Computed values

[MACE-MPA-0+D3(BJ) (machine-learned potential)] Zr2BiLiO6 (P4/mmm): softest optical mode frequency at q = 0 (negative if unstable) = -247.7 cm-1
[SevenNet-0 (machine-learned potential)] Si15C (Amm2): softest optical mode frequency at q = 0 (negative if unstable) = 123.7 cm-1
[r²SCAN] ordered Mg0.5Zn0.5O (R-3m), uniaxial strain ε = +1% along [0001]: softest optical mode frequency at q = 0 (negative if unstable) = 108.4 cm-1, orientationally averaged electronic relative permittivity ε_r,∞ = 3.769, mean long-wavelength refractive index = 1.942, Δn (n_e − n_o) = -0.023
[PET-OMat-S (machine-learned potential)] Hg2Cd2S3Se (P3m1), (10-10)-plane biaxial strain: -1%: softest optical mode frequency at q = 0 (negative if unstable) = 23.63 cm-1
[PBE+D3(BJ)] ZrP5 (Cmcm): softest optical mode frequency at q = 0 (negative if unstable) = 80.70 cm-1
[PBEsol] In2AlSb3 (I-4m2), +1% biaxial strain in the (001) plane, other dimensions held: softest optical mode frequency at q = 0 (negative if unstable) = 40.24 cm-1
[revPBE+D3(BJ)] BiSbSTe2, sheet: softest optical mode frequency at q = 0 (negative if unstable) = 44.63 cm-1
[r²SCAN] GeSi3 (C2/m), at 1 GPa: softest optical mode frequency at q = 0 (negative if unstable) = 99.41 cm-1
[PET-OMat-S+D3(BJ) (machine-learned potential)] PtZrS4 (C2/m): softest optical mode frequency at q = 0 (negative if unstable) = -83.67 cm-1
[Stillinger-Weber (force field)] ordered Hg0.5Zn0.5S (P63mc): softest optical mode frequency at q = 0 (negative if unstable) = 38.93 cm-1
[LDA] HfSSe, ultrathin sheet: softest optical mode frequency at q = 0 (negative if unstable) = 109.7 cm-1
[PBE] AlInCu2O4 (P-3m1): softest optical mode frequency at q = 0 (negative if unstable) = 51.97 cm-1
[PBE] tetragonal zirconia, at p = 2 GPa: softest optical mode frequency at q = 0 (negative if unstable) = 88.16 cm-1
[PET-OMat-S (machine-learned potential)] TaNbC2 (P-6m2): softest optical mode frequency at q = 0 (negative if unstable) = 45.23 cm-1
[rev-vdW-DF2] lead zirconate (P4mm): softest optical mode frequency at q = 0 (negative if unstable) = -54.40 cm-1
[PBE] PtAuIn4 (R-3m): softest optical mode frequency at q = 0 (negative if unstable) = 40.68 cm-1
[PET-OMat-S+D3(BJ) (machine-learned potential)] ordered In0.5Ga0.5Se (R3m): softest optical mode frequency at q = 0 (negative if unstable) = 41.57 cm-1
[vdW-DF-cx] SnAuMgLi (F-43m): softest optical mode frequency at q = 0 (negative if unstable) = 103.8 cm-1
[PET-OMat-S (machine-learned potential)] HfSi2C3 (I-4m2): softest optical mode frequency at q = 0 (negative if unstable) = 154.1 cm-1
[PBEsol] GaInSe3 (R32): softest optical mode frequency at q = 0 (negative if unstable) = 45.62 cm-1
[PBEsol+D3(BJ)] AlGaNP (R3m): softest optical mode frequency at q = 0 (negative if unstable) = 112.0 cm-1
[EAM (force field)] AgMo (R-3m): softest optical mode frequency at q = 0 (negative if unstable) = 78.03 cm-1
[rev-vdW-DF2] Ge4Se3Te (Pm): softest optical mode frequency at q = 0 (negative if unstable) = 19.92 cm-1
[PBE] indium fluoride (Pm-3m), same cell size and shape as ScF3 (remark: doubtful): softest optical mode frequency at q = 0 (negative if unstable) = 37.43 cm-1
[CHGNet 0.3.0 (machine-learned potential)] Pb3SnS4 (Cmmm): softest optical mode frequency at q = 0 (negative if unstable) = 25.82 cm-1
[PW91] rutile tin dioxide (P42/mnm), (001)-plane biaxial strain: -3%: softest optical mode frequency at q = 0 (negative if unstable) = -36.66 cm-1
[PBEsol] Zn2Hg2CdTe5 (Imm2), under uniaxial strain of +2.25% in the [100] direction, other dimensions fixed: softest optical mode frequency at q = 0 (negative if unstable) = 20.10 cm-1
[PET-OMat-S (machine-learned potential)] Ag4Se3 (R-3m): softest optical mode frequency at q = 0 (negative if unstable) = -43.87 cm-1
[SevenNet-0+D3(BJ) (machine-learned potential)] ferroelectric lithium niobate: softest optical mode frequency at q = 0 (negative if unstable) = 135.4 cm-1
[PBEsol] Al2In2AsSb3 (Pmm2), (100)-plane biaxial strain: -0.8%: softest optical mode frequency at q = 0 (negative if unstable) = 35.83 cm-1
[PBEsol] ordered Cd0.5Hg0.5Se (P-4m2): softest optical mode frequency at q = 0 (negative if unstable) = 27.83 cm-1
[r²SCAN] Ag2La (P6/mmm): softest optical mode frequency at q = 0 (negative if unstable) = 79.05 cm-1